compound & symmetry & case & theory & remark & result \\
\hline
hafnon (hafnium orthosilicate) & - & Mn dopant on a Hf site, charge +2, spin 5/2, about Cs symmetry, nucleus: O with 1 Si at 1.72 Å and 1 Mn at 2.07 Å, 2.07 Å from the atom with the most spin & r2SCAN on HSE06 geometries & the sign means little, as η is near 1 & C$_Q$(¹⁷O) 3.00 MHz \\
polar orthorhombic (Pca21) HfO2 with Gd on 6.25% of the cation sites and compensating vacancies on 1.56% of the O sites & - & (001) film at -2% biaxial strain, one quasi-random Hf30Gd2O63 cell, uniform polarization reversal through the tetragonal structure & HSE06 on r2SCAN+rVV10 geometries & not checked against measurements & ferroelectric switching energy barrier 57.8 meV per formula unit \\
aqueous conversion of [Fe(C4H4O6)(OH)(H2O)3]⁻ (distorted trigonal bipyramidal, quintet, ligand bound by 1 carboxyl O, protonated at alcohol O ×2) to [Fe(C4H3O6)(H2O)3]⁻ (octahedral, quintet, ligand bound by 1 alcohol O, 1 alcohol OH and 1 carboxyl O, protonated at coordinated alcohol O) & - & balanced by liquid water; ligand, in any protonation state: L-tartrate & LC-ωPBE-D3(BJ)/SMD//B3LYP-D4 with no outer waters & not checked against measurements & standard Gibbs energy change at 25 °C -2.1 kJ mol⁻¹ \\
aluminium nitride & - & complex formed by a Ca dopant on an Al site and an Y dopant on an Al site, charge +1, spin 1, about Cs symmetry, nucleus: Al with 4 N at 1.85 to 1.95 Å, 1.95 Å from the atom with the most spin, mean of 2 alike & DFT-HSE06 & the isotropic part lacks core polarization & ²⁷Al isotropic hyperfine coupling constant -10.5 MHz; ²⁷Al dipolar hyperfine coupling b (A$_∥$ = a$_{iso}$ + 2b) 0.46 MHz \\
copper dialuminide & I4/mcm & Re dopant on a Cu site & RPBE on r2SCAN geometries & not checked against measurements & heat of solution of rhenium (references: bulk Re and bulk Cu) 0.49 eV \\
antimony tritelluride & - & Sb PKA, tetradymite structure, bonded to 6 Te, 140-atom cell at 0 K, at r2SCAN+rVV10's lattice, kicked along [-0.38 -0.62 1 0.15], 31° from pointing at a bonded neighbour, on a line that passes 1.5 Å from the Te atom 2.6 Å ahead, one trajectory after a recoil of 7.57 eV & PBEsol on r2SCAN geometries & not checked against measurements & stored energy E$_{stored}$ of the displacement damage after structural relaxation 0.99 eV \\
amorphous Ga-Zn oxide (Ga:Zn = 5:1) & - & Ga atom (neighbours O at 1.86, 1.87, 1.96 and 2.18 Å; H at 1.55 Å; nearest metal Ga at 2.77 Å; 1.55 Å from the defect) at interstitial H (charge -1; as H on metal; nearest metals Ga at 1.6 Å, Ga at 2.1 Å, Ga at 2.5 Å, Ga at 3.0 Å and Ga at 3.7 Å) & HSE06 ΔSCF on r2SCAN geometries & not checked against measurements; a learned potential made the glass; usually not the lowest form at this charge; includes a lasting rearrangement of the glass; without the cell's charged background, about 0.2 eV higher per unit of positive charge & Ga 2p binding energy relative to the average for gallium in the defect-free film -0.48 eV \\
(110) surface of aluminum, initially bare, with 4.4 bromine atoms added per square nanometer & - & recoil ejection of AlBr from the surface, kick along the outward normal to the group AlBr as a whole, which has 7 Al-Al bonds to the surface and whose Al lies 2.31 Å below the highest atom, 0.90 nm² cell at 0 K, one trajectory after a recoil of 3.15 eV & r2SCAN molecular dynamics & - & restoring force on the AlBr group at t = 280.33 fs 0.17 eV/Å; restoring force on the AlBr group at t = 381.62 fs 0.00 eV/Å \\
the reaction W(CO)6(g) + 18 H2(g) → W(s) + 6 CH4(g) + 6 H2O(g) & - & - & optB88-vdW//rev-vdW-DF2 & this method missed its lab check, putting depositions too far uphill & electronic contribution to the reaction energy -10.83 eV; free energy of reaction, ΔG$_r$, at 200 °C and a partial pressure of 1 bar for each gas -4.24 eV; free energy of reaction, ΔG$_r$, at 300 °C and a partial pressure of 1 bar for each gas -3.49 eV; free energy of reaction, ΔG$_r$, at 400 °C and a partial pressure of 1 bar for each gas -2.68 eV \\
amorphous gallium zinc oxide with an atomic Ga:Zn ratio of 2:1 & - & O atom (bonded to 2 Ga and 1 Zn; 2.78 Å from the defect) at interstitial H (charge -1; as a hydroxyl; nearest metals Ga at 2.3 Å, Zn at 2.4 Å, Ga at 2.5 Å, Ga at 2.5 Å and Zn at 2.7 Å) & DFT-r2SCAN & such values missed their lab check; a learned potential made the glass; metals trap two of the electrons; includes a lasting rearrangement of the glass & ¹⁷O quadrupolar coupling constant C_Q 5.01 MHz; quadrupole asymmetry parameter η 0.53 \\
SiO$_2$(101) (α-cristobalite, 4.9 single silanols/nm²) & - & band of the symmetric N-C stretch of CH3 bonded to N (the lower in wavenumber of 2 such; one mode per cell) at the reacting site after the step Hf-O-H* + SiH(NMe2)3 → Hf-O-SiH(NMe2)2* + HNMe2 (earlier: HfCl4 binds at O-H and loses Cl as HCl, then H2O replaces the grafted group's Cl with OH, releasing HCl (three times)), 1.6 nm² cell & rev-vdW-DF2 & not checked against measurements; the product may have lower forms & infrared intensity per cell for polarization perpendicular to the surface 0.0 km/mol \\
amorphous indium gallium oxide with an atomic In:Ga ratio of 3:1 & - & In atom (bonded to 7 O; 3.25 Å from the defect) at interstitial H (charge +1; as a hydroxyl; nearest metals In at 2.6 Å, Ga at 2.6 Å, Ga at 2.7 Å, In at 2.9 Å and In at 2.9 Å) & DFT-r2SCAN & such values missed their lab check, which had only other elements; a learned potential made the glass; the sign means little, as η is near 1 & ¹¹⁵In C_Q 73 MHz; quadrupole asymmetry parameter η 0.92 \\
amorphous In-Ga-Zn oxide (In:Ga:Zn = 2:1:3) & - & O atom (bonded to 1 In and 4 Zn; 3.57 Å from the defect) at interstitial H (charge -1; as H on metal; nearest metals Zn at 1.7 Å, In at 1.8 Å, Zn at 2.7 Å, Zn at 2.8 Å and Zn at 3.0 Å) & LAK on r2SCAN geometries & such values missed their lab check; a learned potential made the glass; usually not the lowest form at this charge; includes a lasting rearrangement of the glass & ¹⁷O quadrupolar coupling constant C_Q -1.90 MHz \\
elemental silver & - & In–vacancy pair, in the lowest form on its migration path & RPBE & a rival form or path lies close; the same calculation in PBEsol missed its lab check & algebraically smallest eigenvalue of P$_{ij}$, the elastic dipole tensor (positive if the crystal expands) -0.4 eV; P$_2$, elastic dipole tensor eigenvalue with P$_1$ ≤ P$_2$ ≤ P$_3$ (positive for expansion) -0.4 eV; largest eigenvalue of the defect force-dipole tensor (positive when the defect expands the lattice) 0.1 eV \\
B1 ZnO with 4 substitutional Be on the Zn sublattice per 16-formula-unit supercell & - & one quasi-random cell, stress-free, space group P1, pseudocubic axes a ≤ b ≤ c & DFT-PBEsol & the same calculation in r2SCAN+rVV10 missed its lab check; the rock-salt cell is probably only metastable; the rock-salt cell is far from its ideal form; functionals give different forms of the rock-salt cell & frequency of the soft mode polarized along a 54 cm^-1; frequency of the b-polarised soft phonon 66 cm^-1; frequency of the soft mode polarized along c 54 cm^-1; relative contribution of the soft mode to the lattice dielectric constant along a 0.17; ratio of the soft-mode dielectric strength to the ionic permittivity along b 0.31; soft-mode share of the c-axis lattice permittivity 0.15 \\
the reaction MoOCl4* → MoCl4* + O* on Mo(321) precovered with 7.2 CO per nm² & - & 1.11 nm² cell & harmonic transition-state theory on optB88-vdW//rev-vdW-DF2 & the same calculation in rev-vdW-DF2 missed its lab check on clean surfaces' barriers; the saddle has no imaginary mode on a rigid slab; the layer rearranges into a higher form than its reference, and a lower one may exist; any barrier to entering the layer is left out; may be too fast, as any rise to the separated fragments isn't counted; further bonds break past the saddle & log10 of the reactive sticking coefficient at 300 °C, neglecting site blocking by the layer 0.0 \\